Computed values

With DFT (r2SCAN), we obtain for interstitial Mg in a-SiOₓ with stoichiometry parameter x = 1.75 (for q = +1, averaged over cells with only the lowest-energy site of each counted) (remark: this method missed its lab check; the glass is a bond-switching model) a shortest Mg–X distance (X = any atom) of 2.12 Å. Calculations on Zn diffusing by the vacancy mechanism in titanium aluminum nitride Ti2AlN [#194] (substituting for Al, as a complex with a vacant Al site) with RPBE on r²SCAN geometries (remark: the same calculation in r2SCAN missed its lab check) yield an E_a for diffusion at constant c_v of 0.72 eV. With hybrid DFT (HSE06), we obtain for Ca on Ga's site next to Fe on Ga's site in wurtzite GaN [P63mc] (charge -1, spin 5/2, about Cs symmetry, nucleus: Ga with 4 N at 1.89 to 1.97 Å, 3.29 Å from the atom with the most spin, mean of 2 alike) a C_Q(⁶⁹Ga) of -11.4 MHz, a quadrupolar asymmetry parameter η_Q of 0.46, a local spin population from Voronoi analysis of 0.008 electrons, a N_s↑ − N_s↓ in the atom's PAW sphere of 0.002 electrons, a PAW-sphere p spin population of the atom of 0.003 electrons and a d-orbital spin population in the atom's PAW sphere of 0.003 electrons. Calculations on an O atom (of a hydroxyl; neighbours In at 2.19 Å (which has 6 O), In at 2.24 Å (6 O), In at 2.48 Å (6 O); H at 0.979 Å; 0.98 Å from the defect) at interstitial H (charge +1; as a hydroxyl; nearest metals In at 2.5 Å, In at 2.7 Å, In at 2.9 Å, In at 3.0 Å and In at 3.1 Å) in amorphous ternary oxide containing indium and gallium in a mole ratio of 3 to 1 with r²SCAN with half a core hole (remark: such values missed their lab check; a learned potential made the glass) yield an O K-edge onset energy relative to that of the same atom in the defect-free cell of 2.26 eV and a shift in the center of gravity of the O K-edge absorption relative to the same atom without the defect of 1.29 eV. Calculations on one impact of a neutral 25 eV Ar atom on Cu(110) without adsorbates (impacting along the normal, in-plane distances 1.25 Å from the uppermost Cu and 1.01 Å from an Cu 1.1 Å below the top, at 0 K) with r²SCAN molecular dynamics (remark: one trajectory, not a mean) yield an exit energy of the reflected Ar of 3.19 eV, an E_out/E_in for reflected Ar of 12.7 %, a θ_f (scattered Ar, from normal) of 10 ° and a change in flight direction of the Ar projectile on reflection of 170 °. With r²SCAN on HSE06 geometries, we obtain for a vacancy on the N sublattice adjacent to substitutional Ge on the Al site in aluminum nitride AlN (charge -1, spin 1/2, about Cs symmetry, nucleus: Ge with 3 N at 1.98 to 2.01 Å, part of the defect, 2.86 Å from the atom with the most spin) (remark: this charge is never the stable one; the isotropic part lacks core polarization) an a_iso(⁷³Ge) of 31.5 MHz and an anisotropic ⁷³Ge hyperfine coupling constant b (A∥ = a + 2b) of -2.99 MHz. Calculations on near-interface oxygen vacancy in a-ZrO2/a-Al2O3 (0.6 Å into the amorphous ZrO2 from interface 1, total charge +2, reaction: H in the O vacancy + H on a nearby anion → the vacancy + H2) with hybrid DFT (HSE06) (remark: one path at one site in one model; the vacancy has moved by the end; the reactants have a lower arrangement; the products have a lower arrangement; not checked against measurements) yield a reaction energy (negative = exothermic) of -1.03 eV. Calculations on the band of the bend of CH bonded to two C and Pt (mixed with the C-C stretch of CH bonded to two C and Pt; the highest in wavenumber of 4 such; one mode per cell) at the reacting site after the step Pt(MeCp)Me3 → C9H15Pt* + H* (Pt(MeCp)Me3 dissociates at a C-H bond of the ring's methyl) on uncovered (111) face of iridium (lateral cell size 1.0 nm²) with r²SCAN+rVV10 (remark: the product may have lower forms) yield a participation of the named motion in the band of 63 %. Calculations on a threefold-coordinated Si atom (Si_2O≡Si•) near the interface of Al-doped HfO2/SiO2 on Si(001) (0.4 Å into the Si from interface 4, the lower (001) face of Si against SiO2, total charge 0, reaction: Si• + H2 → Si-H + H) with DFT (r2SCAN) (remark: one path at one site in one model; the released atom ends up bonded, not free; an end point may not be fully relaxed; more than one step, with one saddle converged; the same calculation in HSE06 missed its lab check) yield an energy of the transition state relative to the final state of 0.90 eV. Calculations on the reaction Pt(CH3)3(Cp)* + O* → Pt(cyclo[CCHCHCHCH])(CH3)3* + OH* on Pt(111) with harmonic transition-state theory on rev-vdW-DF2 (remark: this method missed its lab check on barriers) yield a log10 k_fwd (s⁻¹ per site, unit coverages) at 200 °C of 4.6, a log10 k_fwd (s⁻¹ per site, unit coverages) at 300 °C of 6.1 and a log10 k_fwd (s⁻¹ per site, unit coverages) at 400 °C of 7.2. Calculations on a H interstitial adjacent to substitutional Al on the La site in hexagonal La2O3 [#164] (charge 0, spin 1/2, about C1 symmetry, nucleus: La with 7 O at 2.33 to 2.76 Å, 6.75 Å from the atom with the most spin) with PBEsol on HSE06 geometries (remark: this charge is never the stable one; the cell is far too small for this state) yield a local spin population from Voronoi analysis of 0.007 electrons. Calculations on thermal ALD of ruthenium on a Ru(0001) surface from Ru(hfac)2(CO)2 (hfac = hexafluoroacetylacetonate) followed by O2 (doses: 10 Pa for 2 s then 100 Pa for 10 s, with 5 s purges, hfac: hexafluoroacetylacetonate) with a mean-field microkinetic model on optB88-vdW//rev-vdW-DF2 (worse than guessing on published processes) (remark: this model missed its lab check; the model has no sink for the precursor's carbon, so any that stays limits growth; no growth of Ru, with solid RuO2 favoured; that may be false, as this functional puts deposition too far uphill) yield a net Ru atom uptake per ALD cycle at 100 °C of 0.00 atoms/nm², a net Ru atom uptake per ALD cycle at 200 °C of 0.00 atoms/nm², a net Ru atom uptake per ALD cycle at 300 °C of 0.00 atoms/nm² and a net Ru atom uptake per ALD cycle at 400 °C of 0.00 atoms/nm². With DFT (r2SCAN), we obtain for the hafnium nitride HfN [#225] (under (111)[11-2] shear, all other stress components relaxed) a stored elastic energy under 21% shear deformation of 277.7 meV atom⁻¹ and a stored elastic energy under 24.5% shear deformation of 364.3 meV atom⁻¹. With r²SCAN with a full core hole, we obtain for an O atom (neighbours In at 2.07 Å (which has 5 O), In at 2.18 Å (6 O), In at 2.18 Å (6 O); 1.93 Å from the defect) at an O vacancy (charge +2; the missing O was bonded to 4 In; nearest metals In at 2.1 Å, In at 2.2 Å, In at 2.5 Å, In at 2.7 Å and In at 3.0 Å) in amorphous In-Ga-Zn oxide (In:Ga:Zn = 10:1:1) (remark: such values missed their lab check; a learned potential made the glass; includes a lasting rearrangement of the glass) an O K-edge onset energy relative to that of the same atom in the defect-free cell of -0.33 eV and a shift in the center of gravity of the O K-edge absorption relative to the same atom without the defect of 0.01 eV. With harmonic transition-state theory on optB88-vdW//rev-vdW-DF2, we obtain for the reaction Mo((CH3)3CN)2(N(CH3)2)2* → Mo((CH3)3CN)(N(CH3)2)2* + (CH3)3CN* on Si-terminated tetragonal MoSi2(112) precovered with 4.8 Cl per nm² (simulation cell of 1.65 nm² in the surface plane) (remark: the same calculation in rev-vdW-DF2 missed its lab check on clean surfaces' barriers; the surface itself rearranges; the layer rearranges into a higher form than its reference, and a lower one may exist; only an estimate, as no saddle converged; may be too fast, as any rise to the separated fragments isn't counted) a log10 k_f(200 °C) in s⁻¹ of -13.7, a log10 k_f(300 °C) in s⁻¹ of -9.4, a log10 k_f(400 °C) in s⁻¹ of -6.3 and a log10 of the unblocked reaction probability per gas-surface encounter at 300 °C (no blocking by the layer) of -18.6. Calculations on the band of the bend of OH bonded to Si (mixed with the motion of the slab's own bonds; the lower in wavenumber of 2 such; one mode per cell) at the reacting site before the step O-H* + SiMe3Cl → O-SiMe2Cl* + CH4 on amorphous SiO2 with 4.1 OH/nm² (lateral cell size 1.5 nm²) with r²SCAN+rVV10 (remark: one small patch, and a learned potential made the glass; less sure, as it couples to atoms that were held) yield a participation of the named motion in the band of 70 %.